Mg3Sc3Rh2 (space group P-62m), Hf substituting for Sc, 1 in 9; SevenNet-0 (machine-learned potential); substitution energy 0.3 eV